Calculated properties

At the r²SCAN+rVV10//rev-vdW-DF2 level, the splitting of surface-bound Ta(CH3)(NH)Cl into surface-bound Ta(CH3)Cl and NH on the nitrogen-terminated (10-11) face of the epsilon phase of TaN (remark: this method puts whole depositions too far uphill) shows a reaction energy (each species adsorbed separately) of 0.56 eV.

According to rev-vdW-DF2 on r²SCAN+rVV10 geometries, the reaction La-O + HBr → La-Br + H-O of one molecule with one La-O bond in amorphous phase of La2O3 (one representative bond of length 2.41 Å between the attacked La (bound to 6 O) and the departing O (bound to 4 La, at 95°, 98° and 110° to the bond)) (remark: the same calculation in r2SCAN+rVV10 missed its lab check on reaction energies; a learned potential made the glass; other bonds change too; the search is unsure in glasses with a metal; the molecule falls apart with no barrier; the attacked bond doesn't fully break) has a reaction energy (from the free gas and the empty glass, negative if favourable) of -0.96 eV.

According to optB88-vdW//rev-vdW-DF2, the reaction Rh(CH2CHCH2)(CH2CHCH)* → Rh(CH2CHCH2)* + CH2CHCH* on Al/Rh-terminated RhAl(110) precovered with 3.0 I per nm² (1.01 nm² cell) (remark: this method puts whole depositions too far uphill) has a reaction energy (each species adsorbed separately) of 0.19 eV.

At the optB88-vdW//rev-vdW-DF2 level, the dissociation of adsorbed N2O into adsorbed N2 and O on PF3-precovered Rh(111) (3.0 PF3 per nm²) (1.01 nm² surface supercell) (remark: not checked against measurements) shows a reaction energy (each species adsorbed separately) of -2.65 eV.

According to rev-vdW-DF2//r²SCAN+rVV10, the etch step (*Si)2(*SiH)SiF + HF(g) + H2O(g) → (*Si)(*SiH)SiF2 + *SiH + H2O(g) (HF breaking the Si-Si back bond, with H2O as the proton's relay; doped with P; P in place of a subsurface Si, two bonds from the site) on H-terminated Si(100)-(2×1) (one H per dimer atom) (1.18 nm² supercell) (remark: not checked against measurements; a state is metallic, and so sensitive to the k-mesh; for very heavy doping, and the dopant's effect is uncertain by about 0.1 eV) has a reaction energy (from the separated reactants to the separated products) of -0.19 eV and a reaction energy (from the separated reactants to the adsorbed products, before desorption) of -0.56 eV.

According to rev-vdW-DF2, dissociation of adsorbed Si2H6 into 2 adsorbed SiH3 on the Si-terminated NbSi2(10-12) surface precovered with 5.2 I per nm² (1.53 nm² surface supercell) (remark: not checked against measurements; the surface itself rearranges; an adsorbed state may be short-lived; the layer rearranges into a higher form than its reference, and a lower one may exist) has a reaction energy (each species adsorbed separately) of -1.00 eV.

According to rev-vdW-DF2, the formation of CH2CH2OH* and H* from CH3CH2OH* on the Ir(111) slab with EtCp preadsorbed at a surface density of 1.9 nm⁻² (1.61 nm² surface supercell) (remark: not checked against measurements) has a reaction energy (each species adsorbed separately) of 0.02 eV.

According to rev-vdW-DF2, the reaction C2H2* → 2 CH* on Al/Cu-terminated θ-CuAl2(101) (remark: not checked against measurements) has a reaction energy (each species adsorbed separately) of 0.79 eV.

At the r²SCAN on r²SCAN+rVV10 geometries level, the reaction Zr-O + H2S → Zr-SH + H-O of one molecule with one Zr-O bond in amorphous phase of ZrO2 (minimum from a search over such bonds) (remark: the same calculation in r2SCAN+rVV10 missed its lab check on reaction energies; a learned potential made the glass; the search is unsure in glasses with a metal) shows a reaction energy (from the free gas and the empty glass, negative if favourable) of 0.73 eV.

At the RPBE//rev-vdW-DF2 level, the elementary step SiH3Cl* → SiH3* + Cl* on NiSi2(111) (Si termination) with PF3 pre-adsorbed at 1.7 per nm² (1.15 nm² surface supercell) (remark: not checked against measurements; an adsorbed state may be short-lived) shows a reaction energy (each species adsorbed separately) of -0.99 eV.

At the RPBE//rev-vdW-DF2 level, the reaction Al(N(CH3)2)2* + NiCl2* → Al(N(CH3)2)2Cl* + NiCl* on Al-terminated NiAl(100) (remark: this method puts whole depositions too far uphill) shows a reaction energy (each species adsorbed separately) of -0.32 eV.

According to RPBE//rev-vdW-DF2, the elementary step CH3C(C)O* → O* + CH3CC* on an Si-terminated MnP-type RhSi(011) slab (lattice setting b < a < c) carrying 15.2 preadsorbed Si per nm² (1.58 nm² surface supercell) (remark: not checked against measurements; the surface itself rearranges) has a reaction energy (each species adsorbed separately) of -0.37 eV.

According to rev-vdW-DF2//r²SCAN+rVV10, the etch step (*N)3Si(NH2) + HCl(g) → (*N)3SiCl + NH3(g) (HCl replacing NH2) on β-Si3N4(10-10) surface with 4.5 NH2 groups and 4.5 NH groups per nm² (1.32 nm² supercell) (remark: not checked against measurements) has a reaction energy (from the separated reactants to the separated products) of -0.28 eV, a reaction energy (from the separated reactants to the adsorbed products, before desorption) of -0.69 eV and a desorption energy of the gaseous product of 0.41 eV.

At the rev-vdW-DF2 level, the dissociation of adsorbed CH3CH(CH3)NCH into adsorbed CH3C(CH3)NCH and H on Ni/Si-terminated NiSi(010) (b < a < c setting) (remark: not checked against measurements) shows a reaction energy (each species adsorbed separately) of 0.08 eV.

According to RPBE//rev-vdW-DF2, the dissociation of adsorbed HCOOH into adsorbed HCO and adsorbed OH on Ru(0001) bearing 1.3 1,3-cyclohexadiene molecules per nm² (1.59 nm² cell, chd: 1,3-cyclohexadiene) (remark: not checked against measurements; an adsorbed state may be short-lived; the search may have missed a lower arrangement of the layer) has a reaction energy (each species adsorbed separately) of -0.22 eV.

According to RPBE//r²SCAN+rVV10, the reaction O-Zr(NEtMe)3* + H2O + H2O → O-Zr(NEtMe)2(OH)* + HNEtMe + H2O (co-reactant's ligand exchange; following O-H* + Zr(NEtMe)4 → O-Zr(NEtMe)3* + HNEtMe; the grafted Zr is bonded to one O and one OH of the surface) on α-cristobalite SiO2(101) surface with 4.9 single silanol groups/nm² (1.63 nm² surface cell) (remark: not checked against measurements; other bonds change too) has a reaction energy (from the separated reactants to the separated products) of -2.13 eV, a reaction energy (from the separated reactants to the adsorbed products, before desorption) of -1.34 eV and a desorption energy of both gaseous products of -0.80 eV.

At the rev-vdW-DF2 level, the reaction cyclo[CCCHCHCH]* → CHCHCHCC* on Al/Cu-terminated η2-CuAl(001) (axes b < c < a) (remark: not checked against measurements; the surface itself rearranges) shows a reaction energy (each species adsorbed separately) of 1.26 eV.

According to RPBE//rev-vdW-DF2, the step MoF2* + H* → MoF* + HF* on Mo5Si3(110) with Si termination (remark: this method puts whole depositions too far uphill) has a reaction energy (each species adsorbed separately) of 0.69 eV.

At the PBE0-D3(BJ) on r²SCAN+rVV10 geometries level, the reaction Si-O + NH3 → Si-NH2 + H-O of one molecule with one Si-O bond in amorphous phase of Hf2Si2O5N2 (typical-bond average, N = 3) (remark: the same calculation in r2SCAN+rVV10 missed its lab check on reaction energies; a learned potential made the glass; the search is unsure in glasses with a metal; at some sites it includes a lasting rearrangement of the glass) shows a reaction energy (from the free gas and the empty glass, negative if favourable) of 0.76 eV.

According to rev-vdW-DF2, the reaction Si(CH3)2(OC(CF3)(CHC(CF3)(O)))* → hfac* + Si(CH3)2* on Cu(111) (hfac: hexafluoroacetylacetonate) (remark: not checked against measurements) has a reaction energy (each species adsorbed separately) of 0.61 eV.

According to RPBE//r²SCAN+rVV10, the etch step *Ta + *Br → TaBr(g) (the Ta is an adatom, and takes Br from the terrace) on Ta(110) at a terrace loading of 0.8 Br/nm² (surface unit cell of 1.23 nm²) (remark: not checked against measurements; its electronic state is in doubt; the product is barely a minimum) has a reaction energy (to the adsorbed products, before desorption) of 0.40 eV.

At the rev-vdW-DF2 on r²SCAN+rVV10 geometries level, the reaction Ti-O + H2S → Ti-SH + H-O of one molecule with one Ti-O bond in amorphous phase of TiO2 (breaking one 1.88 Å bond, chosen for its low saddle-point energy, between an attacked Ti with 6 O ligands and a leaving O linking 3 Ti at 94° and 131° to the bond) (remark: the same calculation in r2SCAN+rVV10 missed its lab check on reaction energies; a learned potential made the glass; other bonds change too; the search is unsure in glasses with a metal; the attacked bond doesn't fully break; includes a lasting rearrangement of the glass) shows a reaction energy (from the free gas and the empty glass, negative if favourable) of 0.42 eV.

According to optB88-vdW//rev-vdW-DF2, SiFI* dissociation to SiI* and F* on Mo/Si-terminated t-MoSi2(110) (remark: not checked against measurements) has a reaction energy (each species adsorbed separately) of 0.20 eV.

According to RPBE//r²SCAN+rVV10, the ligand transfer F* + NbCl5 → Cl* + NbFCl4, which hands Cl to a top Ga atom (originally bonded to 5 F) on GaF3(01-12), fivefold site (surface unit cell of 2.01 nm²) (remark: not checked against measurements; the ligand ends on another atom) has a reaction energy (from the most strongly bound state found to the separated products) of 0.24 eV.